{"compound": "La2Rh6B", "space_group": "Fm-3m, no. 225", "system": "(111) facet", "method": "r2SCAN meta-GGA", "surface energy [J/m2]": 1.55}
{"compound": "Tl2TiS4", "space_group": "Pbca, no. 61", "method": "r2SCAN with the gap of HSE06, with independent particles", "193 nm k value of the film": 1.86, "refractive index n of the film at 193 nm": 2.03}
{"compound": "Nd2Mo3O12", "space_group": "C2/c, no. 15", "method": "HSE06 hybrid DFT", "remark": "4f moments left out", "magnetic moment per atom [μB/atom]": 0.00}
{"compound": "orthorhombic SnWO4", "system": "gap: own, wavelength: 589, thickness: 500", "method": "r2SCAN with independent particles and r2SCANh's gap, at long wavelengths", "static refractive index in the independent-particle approximation": 2.484, "long-wavelength birefringence in the independent-particle approximation": 0.216}
{"compound": "CuCr2O4", "space_group": "I4_1/amd, no. 141", "system": "start: HSE06", "method": "G₀W₀@HSE06", "QP energy gap E_g from HSE06-based G0W0 [eV]": 2.69, "minimum spin-conserving direct band gap (HSE06+G0W0) [eV]": 2.82, "spin splitting of the conduction band edge (HSE06+G0W0) [eV]": 1.60, "exchange splitting of the valence band maximum from G0W0 on top of HSE06 [eV]": 1.15}
{"compound": "orthorhombic SrSnO3", "space_group": "Pnma, no. 62", "system": "temperature: 300, carriers: electrons, doping: 19", "method": "r2SCAN meta-GGA", "AMSET-calculated n-type mobility at 300 K along the axis with the second-highest mobility [cm2/V·s]": 74, "POP share of the total electron scattering rate at 300 K (pure crystal) [%]": 97, "polar optical phonon scattering rate of electrons in the pure crystal at 300 K [per ps]": 61.1, "electron drift mobility μ computed using AMSET at a carrier density of 10¹⁹ cm⁻³ and 300 K [cm2/V·s]": 90, "σ (AMSET, n_e = 10¹⁹ cm⁻³, T = 300 K) [S/cm]": 145, "AMSET power factor at 300 K and optimal electron doping along the most favourable axis [μW/(cm K²)]": 3.4}
{"compound": "Y6MnBi2", "space_group": "P-62m, no. 189", "method": "r2SCAN, with independent particles", "193 nm k value of the film": 1.98, "refractive index n of the film at 193 nm": 1.38}
{"compound": "inverse trirutile Mn2TeO6", "space_group": "P4_2/mnm, no. 136", "method": "r2SCAN meta-GGA", "formation enthalpy [eV per atom]": -1.65}
{"compound": "thortveitite-type Sc2Ge2O7", "system": "(110) facet", "method": "r2SCAN+rVV10", "surface energy [J/m2]": 1.13}
{"compound": "ordered W0.5Mo0.5", "space_group": "Cmmm, no. 65", "system": "(113) facet", "method": "r2SCAN meta-GGA", "E_vac − E_F [eV]": 4.20}
{"compound": "alpha-Y2Si2O7", "method": "r2SCAN meta-GGA", "density [g/cm^3]": 4.38, "E_hull (compound itself excluded from the hull) [meV per atom]": 29, "cohesive energy E_c [eV per atom]": 6.88, "experiment": "density 4.18 g/cm³ (α, theoretical (X-ray) density)"}
{"compound": "MgZn2Te3", "space_group": "Imm2, no. 44", "method": "r2SCAN+rVV10", "magnetic moment per atom [μB/atom]": 0.00}